When Pm-3m YZn(100) on Fm-3m ZrN(100) is calculated with r2SCAN+rVV10, the interfacial work of separation is 2.04 J/m², the shortest nearest-neighbor distance across the interface is 2.08 Å and the contact potential difference Φ(YZn) − Φ(ZrN) is 2.05 eV.
We ran r2SCAN+rVV10 with HSE06 band edges on the Ta(110)/CaWO4(001) contact, fit 2 (remark: this method failed a lab check: a barrier's change between two metals on one substrate) and found that its n-type Schottky barrier height is 0.925 eV and its p-type Schottky barrier height is 4.66 eV.
We ran r2SCAN+rVV10 with HSE06 band edges on the TiB2(0001)/CaMoO4(101) contact (remark: this method failed a lab check: a barrier's change between two metals on one substrate) and found that its n-type Schottky barrier height is 0.332 eV and its p-type Schottky barrier height is 4.49 eV.
When P63/mmc Ru(10-10) on Pmmn Cu3Al(021) is calculated with r2SCAN+rVV10, the interfacial work of separation is 4.79 J/m², the shortest nearest-neighbor distance across the interface is 2.61 Å and the contact potential difference Φ(Ru) − Φ(Cu3Al) is 0.161 eV.